Simulation summary

r²SCAN predicts that GaAlO$_{3}$ (space group No. 155) has an elastic stiffness coefficient c$_{44}$ of 113.0 GPa, a ν$_{H}$ of 0.277, a longitudinal wave velocity of the polycrystalline aggregate of 8.885 km/s, a polycrystalline shear wave velocity of 4.937 km/s and a Debye temperature derived from elastic moduli of 785.1 K.
PBE+D3(BJ) predicts that a nanosheet of brucite MgH$_{2}$O$_{2}$ (2 ML) has an IP of 4.48 eV.
PBE gives the point defect $\mathrm{Ga_{Si}}$ (next to 2 Nb, 5 Si and 3 W) in NbWSi$_{4}$ (space group No. 12) (with 4.17% gallium) a N(E) within ~0.4 eV of E$_{F}$ of 0.282 states/eV per atom.
PBE gives the point defect $\mathrm{Mg_{Li}}$ (next to 8 Li) in Li$_{3}$Au (space group No. 225) (substituted fraction x = 1/24) (remark: doubtful: it includes the strain energy of another functional's geometry) a substitution energy of 0.01 eV.
r2SCAN+rVV10 predicts that the point defect $\mathrm{Bi_{Te}}$ in MoSeTe (space group No. 187) (substituted fraction x = 1/8) (remark: doubtful: the moment doesn't fit the electron count, so bands are partly filled on this k-mesh) has a net spin magnetization integrated over the cell of 0.750 μB and a maximum spin magnetic moment on a single atom of 0.100 μB.
LDA predicts that a nanosheet of Bi$_{4}$Sb$_{2}$Te$_{9}$ has an IP of 5.35 eV.
r²SCAN predicts that the point defect $\mathrm{Va_{C}}^{0}$ in PbGeCSi (space group No. 160) (28-atom cell, μ$_{i}$ = μ$_{i}$(pure element)) (remark: doubtful: it includes the strain energy of another functional's geometry) has a formation enthalpy of -0.79 eV.
MACE-MPA-0 (machine-learned potential) predicts that YSc$_{4}$AlN$_{6}$ (space group No. 8) has a polycrystalline shear wave velocity of 5.274 km/s and a Debye temperature derived from elastic moduli of 764.6 K.